formula, symmetry, system, theory, remark, result
the reaction SiBr2Cl2* → SiBrCl2* + Br* on Si-terminated Mo5Si3(110), -, -, rev-vdW-DF2, this method missed its lab check; DFT didn't follow the whole path, activation barrier from the adsorbed reactant 0.31 eV; energy of the transition state relative to the gas-phase reactant -0.16 eV
the gas-phase dissociation TaCl3(NH2)⁻ → TaCl3 + NH2⁻, -, -, ωB97M-V//ωB97X-D3(BJ), not checked against measurements; spin-contaminated; a ground state's spin is unsure, dissociation energy at 0 K 4.78 eV
a-InGaZnO (In:Ga:Zn = 3:1:2), -, "O atom (bonded to 3 In and 1 Zn; to 2 In and 1 Zn without the defect; 2.83 Å from the defect) at interstitial H (charge +1; as a hydroxyl; nearest metals Zn at 2.2 Å, Ga at 2.5 Å, Ga at 2.8 Å, Zn at 2.8 Å and In at 3.0 Å)", LAK on r2SCAN geometries, such values missed their lab check; a learned potential made the glass, quadrupole coupling C_Q of ¹⁷O -2.95 MHz
an N vacancy near the interface of SiO2 on GaN(1-100), -, "3.4 Å into the GaN from interface 2, at a site bonded to 4 Ga, Fermi level at the VBM of GaN, against N2 molecules", r2SCAN, one site in one model; not checked against measurements, formation energy (charge +3) 1.90 eV; formation energy (charge +2) 1.92 eV; formation energy (charge +1) 1.89 eV; formation energy (charge 0) 4.17 eV; formation energy (charge -1) 6.66 eV
an isolated pair of neutral Ca and Fe atoms, -, lowest electronic state found, scalar-relativistic r2SCAN, -, highest occupied orbital energy (1.8 Å apart) -2.92 eV; highest occupied orbital energy (2 Å apart) -2.47 eV; highest occupied orbital energy (2.2 Å apart) -3.22 eV
"near-interfacial V_O in an amorphous HfO₂/InGaZnO₄ bilayer, both layers amorphous", -, "1.5 Å into the amorphous HfO2 from interface 2, total charge 0, reaction: the O vacancy + H2 → 2 H on its cations", r2SCAN, one path at one site in one model; the reactants have a lower arrangement; only H's modes are counted; not checked against measurements, zero-point correction to the forward barrier (with hydrogen) -0.105 eV; zero-point correction to the forward barrier (with deuterium) -0.074 eV; zero-point correction to the reverse barrier (with hydrogen) -0.040 eV; zero-point correction to the reverse barrier (with deuterium) -0.028 eV; zero-point correction to the reaction energy (with hydrogen) -0.065 eV; zero-point correction to the reaction energy (with deuterium) -0.046 eV
Fe + Br system (two neutral atoms in free space), -, lowest-lying electronic state obtained, scalar-relativistic r2SCAN, -, highest occupied orbital energy (0.25 Å apart) -5.31 eV; highest occupied orbital energy (0.3 Å apart) -5.54 eV; highest occupied orbital energy (0.35 Å apart) -3.09 eV; highest occupied orbital energy (0.4 Å apart) -3.12 eV; highest occupied orbital energy (0.45 Å apart) -3.24 eV; highest occupied orbital energy (0.5 Å apart) -3.61 eV
Ga₂O₃ in the amorphous state, -, "Ga atom (neighbours O at 1.82, 1.83, 1.87 and 1.88 Å; nearest metal Ga at 2.99 Å; 4.13 Å from the defect) at an O vacancy holding one H (charge 0; as H on metal; the missing O was bonded to 3 Ga; nearest metals Ga at 1.2 Å, Ga at 1.8 Å, Ga at 2.5 Å, Ga at 3.1 Å and Ga at 3.2 Å)", LAK on r2SCAN geometries, a learned potential made the glass; this form is never the stable one in HSE06, net s spin on the atom (in its PAW sphere) 0.002 electrons; net p spin on the atom (in its PAW sphere) 0.002 electrons; net d spin on the atom (in its PAW sphere) 0.001 electrons
4H-SiC, P63mc, "vacancy of C next to interstitial H, 4H polytype, charge 0, spin 1/2, on the quasi-cubic site of C, about Cs symmetry, nucleus: Si with 4 C at 1.87 to 1.90 Å, 3.02 Å from the atom with the most spin, mean of 2 alike", DD-PBE0 on HSE06 geometries, the isotropic part lacks core polarization, isotropic ²⁹Si hyperfine coupling a -15.8 MHz; axial ²⁹Si hyperfine coupling b (A∥ = a + 2b) -1.60 MHz
"H-transfer step from adsorbed C₂H₅ to the Mo(111) surface, C₂H₅* → C₂H₄* + H*", -, -, harmonic transition-state theory on r2SCAN+rVV10//rev-vdW-DF2, the same calculation in rev-vdW-DF2 missed its lab check on barriers, "log10 of the forward rate constant in s⁻¹ (200 °C) 8.2; log10 of the forward rate constant in s⁻¹ (300 °C) 9.0; log10 of the forward rate constant in s⁻¹ (400 °C) 9.6; log10 of the backward rate constant in s⁻¹ (300 °C, per site at unit coverages) 4.8"
one Pt atom on unsupported monolayer h-BN with a di-vacancy defect, -, relaxed adsorption geometry, r2SCAN+rVV10, -, Bader charge of Pt -0.01 e; Hirshfeld moment of Pt 0.90 μB; net spin moment 2 μB; shortest Pt-N distance 2.05 Å; shortest Pt-B distance 2.06 Å
a-SiO₂ functionalized with OH at 4.1 groups/nm², -, "O atom (in a molecule with no bond to the surface; bonded to H and P) of intact adsorbed BuPO3H2, areal coverage of 0.69 per square nanometer", r2SCAN ΔSCF on r2SCAN+rVV10 geometries, "not checked against measurements; one small patch, and a learned potential made the glass; the surface is metastable, as it has a lower form", core-level O 1s binding-energy shift (relative to O bonded to H and P in gaseous BuPO3H2) 0.05 eV; initial-state part of the O 1s shift (relative to O bonded to H and P in gaseous BuPO3H2) 0.68 eV; final-state (screening) part of the O 1s shift (relative to O bonded to H and P in gaseous BuPO3H2) -0.63 eV
the reaction Ti(CH3)(NH2)Cl3* → Ti(CH3)(NH)Cl3* + H* on N/Ti-terminated TiN(100), -, -, harmonic transition-state theory on rev-vdW-DF2, this method missed its lab check on barriers, "log10 of the forward rate constant in s⁻¹ (200 °C) 0.0; log10 of the forward rate constant in s⁻¹ (300 °C) 2.2; log10 of the forward rate constant in s⁻¹ (400 °C) 3.8; log10 of the backward rate constant in s⁻¹ (300 °C, per site at unit coverages) 8.4"
gas-phase dissociative electron attachment e⁻ + MoO2Cl(NEt2) → MoOCl(NEt2)⁻ + O, -, -, r2SCAN-D4//ωB97X-D3(BJ), not checked against measurements, thermochemical threshold energy at 0 K 5.67 eV
reactant complex of the gas-phase reaction Ru(C2H5)Cp(CO)2 + C6H5OH → Ru(OC6H5)(C2H5)(CO)2 + CpH, -, "singlet; second reactant: a molecular model of a phenolic hydroxyl; surface modeled: an oxidised carbon mask, or a resist", PW6B95-D3(BJ)//ωB97X-D3(BJ), not checked against measurements, enthalpy at 298 K relative to the separated reactants -30.6 kJ/mol
orthorhombic barium aluminum silicide (BaAl₂Si₂), "Pnma, orthorhombic", "at the r2SCAN equilibrium geometry, lattice constants ordered b < a < c", PBEsol + Boltzmann transport with a constant mean free path, not checked against measurements, "transverse orbital magnetoresistance Δρ/ρ (averaged over three axes, with field times mean free path at 100 T nm) 3.0 %; transverse orbital magnetoresistance Δρ/ρ (averaged over three axes, with field times mean free path at 1000 T nm) 140 %; longitudinal orbital magnetoresistance Δρ/ρ (averaged over three axes, with field times mean free path at 100 T nm) 1.1 %; longitudinal orbital magnetoresistance Δρ/ρ (averaged over three axes, with field times mean free path at 1000 T nm) 20 %"
Cl-covered Ge(111), -, "reaction PH3(g) + Cl* → PH2* + HCl(g) (exchange with a surface group; the two bonds swap partners) at a surface Ge atom, 1.25 nm² cell", HSE06-D3(BJ)//r2SCAN+rVV10, not checked against measurements; a higher saddle may lie on the way; the saddle covers only a later part of the step, "activation barrier (from the adsorbed state) 1.31 eV; transition-state energy (relative to the separated reactants) 1.15 eV; reverse barrier (from the adsorbed products) 1.35 eV; overall barrier (largest rise from any state to a later one, desorption included) 1.31 eV"
perovskite SrTiO3 with 4 Ba for Sr in 8 formula units, -, "one quasi-random cell, (001) film clamped to the lattice of SrVO3, space group P42mc", r2SCAN+rVV10, not checked against measurements; for one orientation of the dopants, effective coordination number of Ba 11.7; largest displacement of Ba from its ideal site 0.17 Å; mean bond length of Ti 1.902 Å; shortest bond of Ti 1.817 Å; effective coordination number of Ti 5; largest displacement of Ti from its ideal site 0.26 Å
amorphous HfO₂ with 6.7 OH per 100 Å² of surface, -, "reaction Hf(NMe2)4 → HfC8H24N4(H)* (in which the surface's O-H bond parts, with what it took from the surface in brackets; Hf(NMe2)4 = tetrakis(dimethylamido)hafnium) at a full inhibitor layer of 3-hexyne (bound by hexyne + H* → C6H11*; 2.5 per nm²), 1.19 nm² supercell", r2SCAN+rVV10, one patch of a glass that a learned potential made, reacting N-H distance at the transition state 1.25 Å; reacting O-H distance at the transition state 1.29 Å
IrSi, Pnma, "interstitial N, most stable site, N next to 1 Si and 3 Ir, N taken from NH3 with release of H2", PBEsol on rescaled r2SCAN geometries, not checked against measurements, solution energy (without zero-point energy) 2.88 eV; solution energy (with zero-point energy from r2SCAN) 2.49 eV
O vacancy near the interface of SiO₂ on Si-strained Si₀.₅Ge₀.₅(001), -, "distance to interface 2 = 0.7 Å, in a-SiO₂, Si coordination number 2", r2SCAN, one site in one model; one charge is only metastable; includes a wider rearrangement of the stack; the carrier is trapped on other atoms nearby; not converged with the cell's size; the same calculation in HSE06 missed its lab check, transition level above valence band of Si0.5Ge0.5 (0/-2) 1.24 eV; transition level above valence band of Si0.5Ge0.5 (-1/-2) 0.64 eV
wurtzite AlN with 8.33% Gd on the cation sublattice, -, "(0001) thin film, in-plane biaxial strain -1%, one Al₄₄Gd₄N₄₈ quasirandom supercell, homogeneous ferroelectric switching along the path through the planar h-BN-like configuration", LDA, not checked against measurements, "switching barrier 472.1 meV per formula unit; energy of the reversed state relative to the start, with the dopants left in place 0.7 meV per formula unit"
O-site vacancy in 2:1 In:Zn amorphous oxide (cation atomic ratio), -, "sample #8 (168 atoms), Fermi level at the CBM, relative to ½O₂", HSE06 (relaxed in HSE06), a learned potential made the glass; not checked against measurements; the highest saddle's energy is only estimated; corrected for the glass's own relaxation, lowest formation energy plus long-range migration barrier (charge +2) 2.59 eV
amorphous InGaZnO₄ cooled from the melt at 3 K/ps, -, "Ga atom (neighbours O at 1.79, 1.81, 1.84 and 1.90 Å; nearest metal Ga at 2.94 Å), pristine structure from quench run 3", r2SCAN, not checked against measurements; a learned potential made the glass, initial-state Ga 1s binding-energy shift (relative to its element's mean in the defect-free film) -0.28 eV
antipolar Pbca phase of HfO₂ with Ba substituted on 3.12% of the cation sites and 1.56% of the O sites vacant for charge compensation, -, "epitaxial constraint: polar phase (111), biaxial strain +2%, orientation of lowest energy for this phase, 1 SQS, Hf₃₁BaO₆₃", r2SCAN, not checked against measurements, shortest edge of the pseudocubic cell 5.074 Å; middle edge of the pseudocubic cell 5.131 Å; longest edge of the pseudocubic cell 5.303 Å
a-InGaZnO (In:Ga:Zn = 10:1:1), -, "O atom (bonded to 3 In; 3.64 Å from the defect) at an O vacancy (charge 0; the missing O was bonded to 4 In; nearest metals In at 2.0 Å, In at 2.0 Å, In at 2.5 Å, In at 3.0 Å and Zn at 3.4 Å)", r2SCAN, such values missed their lab check; a learned potential made the glass; it may ionize in a larger cell, quadrupole coupling C_Q of ¹⁷O 4.80 MHz; field-gradient asymmetry η 0.28
a free-standing (101) film of 8 cation layers cut from polar orthorhombic (Pca21) Hf0.5Zr0.5O2, -, "polar axis c, Hf and Zr in alternate planes, in-plane lattice relaxed, with areas as cut, with 1 × (OH⁻ added on the positive face and H⁺ added on the negative face) per 37 Å² cell", r2SCAN+rVV10, the same calculation in HSE06 missed its lab check; sensitive to the arrangement of H; the k-mesh can miss a band edge, "ionisation energy (from the bulk band edge, polarization's positive face) 6.21 eV; ionisation energy (from the bulk band edge, polarization's negative face) 6.26 eV"
polar Pca2₁ phase of ZrO₂ with 12.5 cat.% Tm and compensating vacancies on 3.12% of O sites, -, "relaxed lattice parameters and positions (zero stress), one Zr₂₈Tm₄O₆₂ SQS, no configurational averaging", PBEsol, not checked against measurements, mean optical permittivity 5.32
H₃PO₄-induced splitting of SiF₃-OSiH₃ (SiO₂ model cluster) at its Si–O bond under aqueous conditions, -, "3 extra explicit H2O, [etchant] = 1 M, associative pathway", r2SCAN-D4/SMD//B3LYP-D4, "this method missed its lab check; in ωB97M-V/SMD it lies below a neighboring minimum, so is no barrier from that side", "Gibbs energy of the first transition state relative to the separated reactants (Si-O forms, 25 °C) 19.9 kJ/mol; Gibbs energy of the third transition state relative to the separated reactants (H transfer, 25 °C) 7.4 kJ/mol"
gaseous ZrCp2Cl⁺, -, cation of: chlorobis(cyclopentadienyl)zirconium, ωB97M-V//ωB97X-D3(BJ), -, ground-state spin multiplicity 1
ligand exchange [TaO(OH)₃(H₂O)₂] + Br⁻ + H⁺ ⇌ [TaBr(OH)₄(H₂O)] + H₂O in water, -, -, DLPNO-CCSD(T)/CBS//B3LYP-D4 plus ωB97M-V/SMD solvation with no outer waters and a literature proton hydration energy, "not checked against measurements, and ωB97M-V/SMD's mean absolute error on binding constants is 8.1 log units", log10 of the equilibrium constant at 25 °C 2.1
a single Ru adatom on one layer of pseudomorphic Ag on Pt(111), -, -, RPBE, the same calculation in r2SCAN+rVV10 missed its lab check on metal adatoms; the added element's arrangement is assumed, adsorption energy from the free atom (negative if bound) -2.122 eV